First-principles data

formula & system & method & remark & result \\
\hline
amorphous Ga-Zn oxide (Ga:Zn = 1:2) & Zn atom (bonded to 5 O; 3.91 Å from the defect) at an O vacancy holding one H (charge -1; as H on metal; the missing O was bonded to 1 Ga and 3 Zn; nearest metals Ga at 1.7 Å, Zn at 1.9 Å, Zn at 2.1 Å, Zn at 2.3 Å and Ga at 3.5 Å) & HSE06 on r2SCAN geometries & such values missed their lab check; a learned potential made the glass; metals trap two of the electrons, and in HSE06 such forms are almost never as stable as charge +1 & C_Q(⁶⁷Zn) 22.7 MHz \\
amorphous In-Zn oxide (In:Zn = 1:2) & Zn atom (with a share of the trapped electrons; neighbours O at 1.99, 2.00 and 2.44 Å; nearest metal Zn at 2.41 Å; 1.46 Å from the defect) at an O vacancy with one H 2.9 Å away (charge -1; as H on metal; the missing O was bonded to 1 In and 3 Zn; the metals nearest to the vacant site are Zn at 1.5 Å, Zn at 1.6 Å, Zn at 1.9 Å, In at 2.7 Å and In at 2.9 Å) & r²SCAN & such values missed their lab check; a learned potential made the glass; metals trap two of the electrons, and in HSE06 such forms are almost never as stable as charge +1 & C_Q(⁶⁷Zn) 31.1 MHz; quadrupole asymmetry parameter η 0.67 \\
amorphous indium-zinc oxide (1:5 In:Zn) & Zn atom (bonded to 5 O; to 4 O without the defect; 2.17 Å from the defect) at interstitial H (charge -1; as a hydroxyl; nearest metals Zn at 2.2 Å, Zn at 2.3 Å, Zn at 2.4 Å, Zn at 2.4 Å and Zn at 2.5 Å) & r²SCAN & such values missed their lab check; a learned potential made the glass; metals trap two of the electrons, and in HSE06 such forms are almost never as stable as charge +1; includes a lasting rearrangement of the glass & C_Q(⁶⁷Zn) 14.9 MHz; quadrupole asymmetry parameter η 0.27 \\
amorphous gallium-zinc oxide (1:5 Ga:Zn) & Zn atom (bonded to 4 O; to 3 O without the defect; 3.91 Å from the defect) at an O vacancy holding two H (charge 0; as two H on metals; the missing O was bonded to 1 Ga and 3 Zn; nearest metals Zn at 1.6 Å, Ga at 2.0 Å, Zn at 2.2 Å, Zn at 2.3 Å and Ga at 3.3 Å) & r²SCAN & such values missed their lab check; a learned potential made the glass & C_Q(⁶⁷Zn) -38.5 MHz; quadrupole asymmetry parameter η 0.48 \\
amorphous indium-zinc oxide (1:3 In:Zn) & Zn atom (bonded to 4 O; 3.03 Å from the defect) at an O vacancy (charge +2; the missing O was bonded to 4 Zn; nearest metals Zn at 1.5 Å, Zn at 1.9 Å, Zn at 2.8 Å, Zn at 2.9 Å and Zn at 3.0 Å) & HSE06 on r2SCAN geometries & such values missed their lab check; a learned potential made the glass; includes a lasting rearrangement of the glass & C_Q(⁶⁷Zn) 25.9 MHz \\
InGaZnO4 (amorphous) & Zn atom (bonded to 5 O; 3.64 Å from the defect) at interstitial H (charge +1; as a hydroxyl; nearest metals Zn at 2.6 Å, In at 2.6 Å, Ga at 2.6 Å, In at 2.7 Å and Zn at 2.8 Å) & LAK on r2SCAN geometries & such values missed their lab check; a learned potential made the glass; includes a lasting rearrangement of the glass & C_Q(⁶⁷Zn) -23.6 MHz \\
amorphous InGaZnO_x (In/Ga/Zn molar ratio 2/1/3) & Zn atom (bonded to 5 O; 3.73 Å from the defect) at an O vacancy with one H 3.6 Å away (charge -1; as H on metal; the missing O was bonded to 1 In, 2 Ga and 1 Zn; the metals nearest to the vacant site are Ga at 1.3 Å, In at 1.7 Å, Zn at 2.7 Å, Ga at 3.1 Å and Zn at 3.3 Å) & r²SCAN & such values missed their lab check; a learned potential made the glass; metals trap two of the electrons, and in HSE06 such forms are almost never as stable as charge +1 & C_Q(⁶⁷Zn) 14.9 MHz; quadrupole asymmetry parameter η 0.59 \\
amorphous indium-zinc oxide (1:1 In:Zn) & Zn atom (bonded to 4 O; 2.85 Å from the defect) at an O vacancy (charge +2; the missing O was bonded to 2 In and 2 Zn; nearest metals Zn at 2.4 Å, In at 2.5 Å, Zn at 2.7 Å, In at 2.8 Å and Zn at 2.9 Å) & r²SCAN & such values missed their lab check; a learned potential made the glass & C_Q(⁶⁷Zn) 20.7 MHz; quadrupole asymmetry parameter η 0.48 \\
amorphous gallium-zinc oxide (1:1 Ga:Zn) & Zn atom (bonded to 4 O at 1.93 to 2.11 Å), quenched structure 7, no defects & r2SCAN with semicore states & such values missed their lab check; a learned potential made the glass & C_Q(⁶⁷Zn) 39.6 MHz \\
amorphous InGaZnO_x (In/Ga/Zn molar ratio 1/3/6) & Zn atom (neighbours O at 1.81, 1.89 and 2.01 Å; nearest metal Zn at 2.70 Å; 2.38 Å from the defect) at an O vacancy (charge +2; the missing O was bonded to 4 Zn; nearest metals Zn at 2.4 Å, Zn at 2.8 Å, Zn at 3.0 Å, Zn at 3.1 Å and Ga at 3.6 Å) & HSE06 on r2SCAN geometries & such values missed their lab check; a learned potential made the glass; includes a lasting rearrangement of the glass & C_Q(⁶⁷Zn) 53.0 MHz; quadrupole asymmetry parameter η 0.77 \\
amorphous gallium-zinc oxide (2:1 Ga:Zn) & Zn atom (bonded to 4 O; to 5 O without the defect; 2.37 Å from the defect) at an O vacancy (charge +2; the missing O was bonded to 2 Ga and 2 Zn; nearest metals Ga at 2.2 Å, Zn at 2.4 Å, Ga at 2.4 Å, Zn at 2.7 Å and Zn at 2.8 Å) & HSE06 on r2SCAN geometries & such values missed their lab check; a learned potential made the glass & C_Q(⁶⁷Zn) -31.9 MHz \\
amorphous InGaZnO_x (In/Ga/Zn molar ratio 5/1/6) & Zn atom (with a share of the trapped electrons; neighbours O at 2.00, 2.24 and 2.26 Å; H at 1.67 Å; nearest metal Zn at 2.46 Å; 1.67 Å from the defect) at an O vacancy with one H 2.7 Å away (charge -1; as H on metal; the missing O was bonded to 1 In and 3 Zn; the metals nearest to the vacant site are Zn at 1.6 Å, Zn at 1.8 Å, In at 2.0 Å, Zn at 2.2 Å and Zn at 3.1 Å) & r²SCAN & such values missed their lab check; a learned potential made the glass; it may ionize in a larger cell; metals trap two of the electrons, and in HSE06 such forms are almost never as stable as charge +1 & C_Q(⁶⁷Zn) 9.9 MHz; quadrupole asymmetry parameter η 0.41 \\